Calculated properties

CH3C(CH2)O(ads) on TiN(100) with N/Ti termination | rev-vdW-DF2 | shortest adsorbate-to-substrate C–Ti bond distance 2.55 Å | shortest adsorbate-to-substrate O–Ti bond distance 2.01 Å | d_max(C-H) within the adsorbate 1.10 Å | length of the longest C-C bond within the adsorbed species 1.51 Å | adsorbate C–O bond length 1.31 Å